Calculated properties

* LiPb2LaTi4O12 (I4/mmm): SevenNet-l3i5 (machine-learned potential) formation energy from the elements -2.64 eV atom⁻¹
* Ti2Hf2CN3 (R-3m, rhombohedral), uniaxial strain ∥ [0001]: +3%: DFT (PBE) cell volume per atom 11.1 Å³/atom